Task: estimate the DFT-PBEsol result for orthorhombic TiMoN (Pmn2$_1$, no. 31).
Answer: heat of formation -1.04 eV/atom